DFT results

Compound, Space group, Case, experiment, Method, Remark, Formation energy from the elements [eV/atom]
zircon-type ScPO4, I41/amd, -, -, HSE, -, -3.13
Al2 Co3 Fe1, "P4/mmm, tetragonal", -, -, GGA-PBEsol, -, -0.42
LiRuNiGa, F-43m, -, -, HSE, doubtful: it includes the strain energy of another functional's geometry, -0.21
Al3 Ni2, "I4/mmm, tetragonal", -, Al3 Ni2 (P-3m1): formation enthalpy -282.42 kJ/mol (298 K), PET-OMat-S (machine-learned potential), -, -0.51
indium(I) bromide, "Fm-3m, cubic", -, InBr (Cmcm): formation enthalpy -175.3 kJ/mol (298 K), PET-OMat-S (machine-learned potential), -, -0.78
Al2 As1 Sb1, "P-6m2, hexagonal", "superlattice, 1/1 stacking", -, r²SCAN, -, -0.10
As1 B4 P2 Sb1, "Pm, monoclinic", "superlattice, 2/2 stacking", -, PET-OMat-S (machine-learned potential), -, -0.03
BaPt2CuAgAu, Pma2, 2 + 2 superlattice, -, HSE, -, -0.39